Calculated properties

compound; space group; case; method; remark; ΔE_sub [eV]
CaSn2; R-3m; In substituting for Sn (6-fold site), 1 in 16; rVV10; doubtful: it includes the strain energy of another functional's geometry; -0.01
Bi4Sb2Se4Te5; P1; Pb at the Sb position (Pb_Sb) (next to 4 Se and 2 Te), 1 in every 4 substituted; HSE06+D3(BJ); -; -0.28
In2Se6Zn3; R3; S at the Se position (S_Se) (site 1 of 4), 1 in every 18 substituted; DFT (r2SCAN); -; -0.11
Co3Fe2NiPt2; C2; Ag at the Ni position (Ag_Ni), 1 in every 4 substituted; DFT (r2SCAN); doubtful: it includes the strain energy of another functional's geometry; 1.08
pyrite-type magnesium peroxide; -; Li at the Mg position (Li_Mg), 1 in every 16 substituted; WC; doubtful: it includes the strain energy of another functional's geometry; 3.13
Mo2NbReTe8; Pmm2; Bi at the Te position (Bi_Te) (site 4 of 4), 1 in every 32 substituted; r²SCAN+rVV10; -; 1.54
Cu8Ru3; C2/m; Co at the Ru position (Co_Ru) (next to 11 Cu and 1 Ru), 1 in every 9 substituted; DFT-PBEsol; -; -0.30
AuLa2P4Pd3; C222; As at the P position (As_P) (site 2 of 3), 1 in every 12 substituted; PET-OMat-S (machine-learned potential); -; 0.26